First-principles data

| Formula | Symmetry | System | Method | Remark | Principal ²⁷Al hyperfine value (smallest in size) [MHz] | Principal ²⁷Al hyperfine value (middle in size) [MHz] | Principal ²⁷Al hyperfine value (largest in size) [MHz] |
|---|---|---|---|---|---|---|---|
| wurtzite AlN | P63mc | B on Al's site next to C on N's site, charge +2, spin 1/2, about Cs symmetry, nucleus: Al with 4 N at 1.88 to 1.93 Å, 4.97 Å from the atom with the most spin, mean of 2 alike | HSE06 | the isotropic part lacks core polarization | 3.81 | 3.96 | 5.59 |